Simulation summary

HISS run on Co10SiGe [Imm2] (remark: doubtful: the cell isn't fully relaxed) finished: magnetization M = 1.68 μB per atom
HSE06 run on Ge2Sc2Se5 [R3m, rhombohedral] finished: theoretical VBM–CBM gap = 0.00 eV
PBEsol run on W3Mo5 [P-4m2, tetragonal] finished: V/N = 15.5 Å³ per atom
BLYP run on ZrNi2Si2 [I4/mmm, tetragonal], -0.75% uniaxial strain along [001] finished: D(E) averaged from about 0.2 eV below to about 0.2 eV above E_F = 0.573 states/eV per atom, ΔE vs. the undeformed cell = 0.432 meV atom⁻¹, applied uniaxial stress (σ > 0 for tension) = -1.150 GPa
r2SCAN run on Be2CuAlTe4 [I-42m, tetragonal], at 4.5 GPa finished: V/N = 23.4 Å³ per atom
LDA run on Na2PbI4 [Cmmm, orthorhombic] finished: ΔE_f = -1.32 eV per atom
r2SCAN run on Rb2HOBr [P2_1/m, monoclinic] finished: ΔE_f = -1.68 eV per atom
AM05 run on Mo3Mn [Cmmm, orthorhombic] finished: theoretical VBM–CBM gap = 0.00 eV
r2SCAN+D3(BJ)-ATM run on In2O3 (indium sesquioxide) [C2/m, monoclinic] (remark: doubtful: it includes the strain energy of another functional's geometry) finished: ΔE_f = -1.79 eV per atom [lab value: In2O3 (Ia-3): formation enthalpy -930.9 kJ/mol (298 K)]
WC run on WCr5 [Cmmm, orthorhombic] (remark: doubtful: the run may have ended in a false, metastable or unconverged electronic or spin state) finished: D(E) averaged from about 0.4 eV below to about 0.4 eV above E_F = 0.904 states/eV per atom, maximum local spin moment = 0.000 μ_B
rVV10 run on Cd2Sn2S3Te [Amm2] finished: crystal density = 5.553 g/cm³, mean distance to the closest neighbouring atom = 2.746 Å, lattice parameter a = 8.588 Å, lattice parameter b = 4.053 Å, c = 11.79 Å, mean distance between the cadmium site and the 5 closest atoms = 2.934 Å
PBEsol run on Sn2Cd4SeTe5 [P3m1], on the lattice of Sn2Ge4SeTe5 (remark: without LO-TO splitting) finished: maximum zone-center phonon frequency (no LO-TO splitting) = 148 cm⁻¹
r2SCAN run on Cu2AlGaI8 [C2, monoclinic] finished: maximum zone-centre phonon frequency ω_max of the modelled cell = 332.0 cm⁻¹, energy of mixing ΔE_mix (reference states: CuGaI4 and CuAlI4, both in space group I-4) = -0.066 meV atom⁻¹
r2SCAN+D3(BJ) run on CdSnF6 [P312] finished: static dielectric constant = 5.9
MACE-MPA-0 (machine-learned potential) run on YIn3O6 [R3, rhombohedral] finished: ΔE_f = -2.20 eV per atom
MGGAC run on AuRhSe2 [R-3m] finished: m_e* = 0.33 m0
r2SCAN run on Ti3Al5 [Fmm2, orthorhombic] finished: lattice parameter a = 5.931 Å, lattice parameter b = 7.750 Å, c = 11.33 Å, crystal density = 3.552 g/cm³, mean distance to the closest neighbouring atom = 2.766 Å
OFR2 run on MoGaN2 [P3m1] finished: V/N = 11.6 Å³ per atom
AM05 run on TiIrNiGe [I-4m2] finished: D(E) averaged from about 0.2 eV below to about 0.2 eV above E_F = 0.904 states/eV per atom, average Fermi velocity = 2.137 10⁵ m/s
HSE06 run on HfMn2S6 [P-3m1, trigonal] finished: maximum local spin moment = 3.543 μ_B
PBEsol+DMFT run on VSi [P2_13, cubic] finished: maximum dynamically screened moment of a d shell in the paramagnetic state = 0.178 μ_B, maximum equal-time d-shell moment = 1.867 μ_B, m*/m_band = 1.242
r2SCAN run on Ir4Pd2In5Ga [I4/mmm] finished: crystal density = 13.63 g/cm³, mean distance to the closest neighbouring atom = 2.769 Å, lattice parameter a = 4.318 Å, c = 21.24 Å, average distance from Ga to its 12 nearest neighbors = 2.827 Å, average distance from In to its 12 nearest neighbors = 2.890 Å
r2SCAN run on HfNbSi2C4 [P3m1, trigonal] finished: lattice parameter a = 3.272 Å, c = 10.94 Å, crystal density = 6.149 g/cm³, mean distance to the closest neighbouring atom = 1.969 Å, shortest C–neighbor distance in the first coordination shell = 1.876 Å, maximum first-shell bond length around carbon = 2.089 Å
HSE06 run on Al7As2Sb5 [R3m, rhombohedral], -2% uniaxial strain along [11-20] finished: V/N = 27.2 Å³ per atom
HSE06 run on Tl2HgSiSe4 [I-42m, tetragonal] finished: theoretical lowest direct bandgap = 1.469 eV
r2SCAN+D3(BJ) run on Li2ZnI4 (lithium zinc iodide) [Cmmm, orthorhombic] finished: ΔE_f = -1.24 eV per atom
PET-OMat-S+D3(BJ) (machine-learned potential) run on InBNAs [Amm2, orthorhombic] (remark: without LO-TO splitting) finished: maximum zone-center phonon frequency (no LO-TO splitting) = 1371 cm⁻¹
PBEsol+DMFT run on CoRhFeGa [Pmmm, orthorhombic] finished: maximum dynamically screened moment of a d shell in the paramagnetic state = 2.705 μ_B, maximum equal-time d-shell moment = 2.879 μ_B
TM run on La4O [Pm-3m], -2.4% biaxial strain in the (110) plane finished: theoretical VBM–CBM gap = 0.00 eV
r2SCAN run on La2InGe3Al4 [Amm2] finished: Debye temperature from elastic wave velocities = 201.8 K
LDA run on Ti2S2SeTe [P3m1, trigonal] finished: D(E) averaged from about 0.2 eV below to about 0.2 eV above E_F = 0.374 states/eV per atom
PBEsol run on InBiS2 [P2/c, monoclinic], on the lattice of AlBiS2 finished: D(E) averaged from about 0.2 eV below to about 0.2 eV above E_F = 0.115 states/eV per atom